crystal; case; theory; remark; smallest bonded O–Al distance [angstrom]; d_max(O–Al) [angstrom]; r(O_surf–Ga_ads) [angstrom]
bare α-Al2O3(0001); "surface O atom (bonded to 3 Al, and to Ga of the adsorbate; level with the adsorbate-free surface's top heavy atom) beside intact adsorbed GaMe3, coverage 0.73 per nm²"; r2SCAN+rVV10; at best metastable, as a reacted form is lower; 1.78; 2.05; 2.00